GGA-PBE predicts that Ti3Pt3Ge2Si (I-4m2, #119) ((001) plane strained biaxially by +3%) has a strain normal to the (001) plane of -3.410 %.
GGA-PBEsol predicts that cadmium indium selenide (I-42m, #121) ((001) plane strained biaxially by +2.4%) has a strain normal to the (001) plane of -2.767 %.
r²SCAN gives Ga2Al2PAs3 (P-4m2, #115) ((001) plane strained biaxially by -1%) a strain normal to the (001) plane of 0.896 %.
GGA-PBE predicts that tetragonal zircon BVO (I41/amd, #141) ((001) plane strained biaxially by +1.2%) has a strain normal to the (001) plane of -0.716 %.
PBE+D3(BJ) predicts that coccinite (mercuric iodide) ((001) plane strained biaxially by +1.2%) has a strain normal to the (001) plane of -1.731 %.
DFT-LDA predicts that Nb2W2Mo (I4/mmm, #139) ((001) plane strained biaxially by +1.5%) has a strain normal to the (001) plane of -1.065 %.
GGA-PBE predicts that Mg2Cu5 (I4/mmm) (+1.5% biaxial strain in the (001) plane) has a strain normal to the (001) plane of -2.098 %.
GGA-PBE gives Ca2Mn2N (P4/mmm) (-1% biaxial strain in the (001) plane) a strain normal to the (001) plane of 0.361 %.